Computed values

BEEF-vdW predicts that Co₂NiSi₃Zr₃ [P3m1, #156] has a ΔEf of -0.4 eV atom⁻¹. WC gives BaCdIn [C2/m, #12] (remark: doubtful: it includes the strain energy of another functional's geometry) a ΔEf of -0.5 eV atom⁻¹. PET-OMat-S (machine-learned potential) gives Sr2FeCrSe6 [Fm-3m] a ΔEf of -0.7 eV atom⁻¹. r2SCAN+D3(BJ) gives Ge₂SSe₅Sn [Cm, #8] a ΔEf of -0.3 eV atom⁻¹. r2SCAN+D3(BJ) gives HfSe₂Te₂Ti [Cm, #8] a ΔEf of -1.2 eV atom⁻¹. r2SCAN+D3(BJ) predicts that ordered AlSe₀.₅S₀.₅ [P-3m1, #164] has a ΔEf of -0.9 eV atom⁻¹. GGA-PBEsol gives copper(II) sulfide [C2/m, #12] a ΔEf of -0.2 eV atom⁻¹. When CuS (hexagonal, P63/mmc) is measured, the formation enthalpy is -52.3 kJ/mol (298 K). WC gives GeS₃Sr₂ [C2/c, #15] a ΔEf of -1.6 eV atom⁻¹. LDA gives O₆PbSrVZr [F-43m, #216] (remark: doubtful: it includes the strain energy of another functional's geometry) a ΔEf of -3.0 eV atom⁻¹. r²SCAN gives Ba₃S₄Sn [P4/mmm, #123] a ΔEf of -1.9 eV atom⁻¹. OFR2 gives Co2NiCuAl4 [Pmm2] (remark: doubtful: it includes the strain energy of another functional's geometry) a ΔEf of -0.5 eV atom⁻¹. rMS-RPBEl predicts that Pt₄V [C2/m, #12] (remark: doubtful: it includes the strain energy of another functional's geometry) has a ΔEf of -0.4 eV atom⁻¹.